Computed values

| Formula | Symmetry | System | Functional | Remark | Result | measured |
|---|---|---|---|---|---|---|
| AgSbS2 | P2/c | (001) surface, 5.4 Å film | HSE06 | - | computed band gap 1.67 eV | bulk AgSbS2 (phase not stated): band gap = 1.72 eV |
| Cs₂HgSnTe₄(100) | I4̄2m | 9.0 Å film | r²SCAN | - | computed band gap 1.55 eV | - |
| BaPbRu₂O₆ | P3m1 | - | MACE-MPA-0 (machine-learned potential) | - | highest zone-centre vibration of the computed cell 599.8 cm⁻¹ | - |
| VNiGa | P6̄m2 | Ga-site Pb, 1 in 12 | r²SCAN | - | substitution energy 2.32 eV | - |
| Ti₂CrIr(110) | Fm3̄m | 4.3 Å film | PBEsol | - | density of states within about 0.2 eV of the Fermi level 1.372 states/eV per atom; spin polarisation near the Fermi level -29.14 %; largest spin moment on one atom 2.445 μB | - |
| TaWCr₄ | F4̄3m | neutral vacant Ta site, 24-atom cell, from the pure elements | r2SCAN+rVV10 | - | formation energy 4.17 eV | - |
| PtAg₃ | Pm3̄m | Ag-site Ga, 1 in 24 | TM | doubtful: it includes the strain energy of another functional's geometry | substitution energy -1.28 eV | - |
| ScSbSe₂Te | P1 | neutral Se self-interstitial, 40-atom cell, from the pure elements | PET-MAD-S 1.6+D3(BJ) (machine-learned potential) | - | formation energy 1.07 eV | - |
| Ti₂CN | P1̄ | neutral antisite N on the C sublattice (site 1 of 2), 24-atom cell, from the pure elements | SevenNet-l3i5 (machine-learned potential) | - | formation energy -1.67 eV | - |
| RhSb(001) | Pnma | 15.8 Å film | vdW-DF3-opt1 | - | density of states within about 0.2 eV of the Fermi level 0.430 states/eV per atom | - |
| Sn₃Ge₈Si₃ | Cm | Ge-site In (site 5 of 8), 1 in 16 | r²SCAN | - | substitution energy 0.31 eV | - |
| Ta5Rh | P4/mmm | Sn substituting for Ta (site 2 of 3), 1 in 20 | HSE06 | - | substitution energy -0.27 eV | - |
| Hf₃Pd₁₂Ag | P4/mmm | neutral antisite Ag on the Hf sublattice (site 1 of 2), 32-atom cell, from the pure elements | GAM | doubtful: it includes the strain energy of another functional's geometry | formation energy 2.84 eV | - |
| Ti₃TaGa₂N₂ | P3m1 | - | HSE03 | - | density of states within about 0.4 eV of the Fermi level 0.367 states/eV per atom | - |
| CaCuF6 | R-3 | neutral Ca vacancy, 32-atom cell, from the pure elements | r2SCAN+D3(BJ) | doubtful: it includes the strain energy of another functional's geometry | formation energy 13.93 eV | - |
| MgNiGa | P6̄2m | - | r2SCAN-L | - | volume 14.5 Å³ per atom | - |
| TaVMo₈Si₆ | C2 | neutral vacant Si site (next to 8 Mo, 1 Ta and 1 V), 32-atom cell, from the pure elements | PBEsol | - | formation energy 3.50 eV | - |
| TiNb3 | Fm-3m | (110) surface, 4.6 Å film | r²SCAN | - | density of states within about 0.2 eV of the Fermi level 1.425 states/eV per atom | - |
| TiTa2Ru5Al2 | P4/mmm | (110) surface, 8.7 Å film | HSE06 | - | work function 4.67 eV | - |
| W₂MoSiC₄ | P3m1 | neutral antisite Si on the Mo sublattice, 32-atom cell | HSE06 | - | density of states within about 0.4 eV of the Fermi level 0.370 states/eV per atom | - |
| IrPdSi₂(010) | Pmc2₁ | 12.1 Å film | vdW-DF | doubtful: it includes the strain energy of another functional's geometry | surface energy 1.64 J/m² | - |
| Ta₂MoSe₄Te₂ | P3m1 | Te-site Sb (site 2 of 2), 1 in 8 | rVV10 | - | density of states within about 0.4 eV of the Fermi level 0.640 states/eV per atom | - |
| BiSb5Se3Te6 | P3m1 | neutral Bi-on-Se antisite (next to 6 Sb), 45-atom cell, from the pure elements | MACE-MPA-0+D3(BJ) (machine-learned potential) | - | formation energy 1.24 eV | - |
| V₂MnPd₈ | C2/m | - | HSE06 | - | magnetic moment 0.85 μB per atom | - |
| Ti₃Zn₂Ga(101) | P4/mmm | 8.1 Å film | r2SCAN+SOC | - | work function 3.95 eV | - |
| TiPdNiAu(100) | I4̄m2 | 5.8 Å film | HSE06 | - | work function 4.43 eV | - |
| GeAsSe | - | P substituting for As in a sheet, 1 in 12 | LDA | - | ionization energy 4.75 eV | - |
| RbNa4I5 | C2/m | - | r2SCAN+D3(BJ)-ATM | - | computed band gap 4.27 eV | - |
| Fe₃Pt₄Ni₂(100) | C2/m | 11.8 Å film | AM05 | doubtful: it includes the strain energy of another functional's geometry | surface energy 2.65 J/m² | - |
| BaIrAs₂ | Cmcm | - | LDA | doubtful: it includes the strain energy of another functional's geometry | formation energy -0.76 eV per atom | - |
| AlB₂P₂As | I4̄m2 | - | PBEsol+D3(BJ) | - | hole mass (harmonic mean over directions) 0.281 m_e | - |
| YPd₂Al | P6₃/mmc | neutral antisite Al on the Y sublattice, 32-atom cell, from the pure elements | PET-MAD-S 1.6 (machine-learned potential) | - | formation energy 1.64 eV | - |